Simulation summary

Q: What does DFT (r2SCAN) give for a Ga atom (bonded to 4 O; 2.83 Å from the defect) at interstitial H (charge -1; as a hydroxyl; nearest metals Ga at 2.4 Å, In at 2.6 Å, In at 2.8 Å, Ga at 2.8 Å and In at 2.8 Å) in a-InGaZnO4 (low density, 5.53 g/cc) (remark: not checked against measurements; a learned potential made the glass; the structure isn't a minimum in HSE06; metals trap two of the electrons, and in HSE06 such forms are almost never as stable as charge +1; includes a lasting rearrangement of the glass; without the cell's charged background, about 0.2 eV higher per unit of positive charge; with the core hole its sign may differ)?
A: The initial-state ΔBE(Ga 1s) vs. the Ga mean in the defect-free film is -0.08 eV and the change in the atom's initial-state Ga 1s binding energy on introducing the defect is 0.07 eV.

Q: What does DFT (r2SCAN) give for a Ga atom (bonded to 4 O; 3.73 Å from the defect) at interstitial H (charge -1; as H on metal; nearest metals In at 1.8 Å, Ga at 2.7 Å, In at 2.9 Å, Ga at 3.3 Å and Ga at 3.7 Å) in amorphous In-Ga-Zn oxide (In:Ga:Zn = 2:2:1) (remark: not checked against measurements; a learned potential made the glass; usually not the lowest form at this charge; includes a lasting rearrangement of the glass; without the cell's charged background, about 0.2 eV higher per unit of positive charge; with the core hole its sign may differ)?
A: The initial-state ΔBE(Ga 1s) vs. the Ga mean in the defect-free film is -0.12 eV and the change in the atom's initial-state Ga 1s binding energy on introducing the defect is 0.10 eV.